First-principles data

With r²SCAN, we obtain for FeCo2Si3 (P2_12_12_1, #19) a shear modulus G of 138 GPa and an E-modulus of 344 GPa.
With GGA-PBEsol, we obtain for HfTiFe2 (P4/mmm) a shear modulus G of 94 GPa and an E-modulus of 243 GPa.